Calculated properties

MS-PBEl gives Lu substituting for Pt in Pt (I4/mmm) (1 in 36) an electronic density of states near the Fermi level (within about 0.4 eV) of 1.369 states/eV per atom.